DFT results

GGA-PBEsol predicts that B2CaSe4 (No. 66) has a me* of 0.49 m_e.